crystal & system & functional & remark & result \\
\hline
rutile TiO2 with 2 Al for Ti and 2 Ta for Ti in 8 formula units & lowest arrangement found, stress-free, space group Imma & DD-PBE0 on r2SCAN+rVV10 geometries & not checked against measurements & calculated band gap 3.6 eV \\
polar orthorhombic (Pca21) Hf0.5Zr0.5O2 with Ga on 6.25% of the cation sites and compensating vacancies on 1.56% of the O sites & (111) film at +2% biaxial strain, one quasi-random Hf15Zr15Ga2O63 cell, uniform polarization reversal with oxygen crossing the cation planes, through Pbcm & HSE06 on r2SCAN+rVV10 geometries & - & calculated band gap (at the transition state) 4.9 eV \\
a 4-layer stack of BN in Ab Ca Ac Cb stacking & sites lettered from the bottom, anions in capitals & HSE06 on r2SCAN+rVV10 geometries & not checked against measurements & calculated band gap 5.7 eV \\
Ca-substituted anatase TiO2 with 2 Ca on the Ti sublattice and 2 vacancies on the O sublattice per 8 f.u. & lowest arrangement found, stress-free, space group P-1 & DD-PBE0 on r2SCAN+rVV10 geometries & not checked against measurements; the anatase cell is probably only metastable; the anatase cell is partly reconstructed & calculated band gap 5.0 eV \\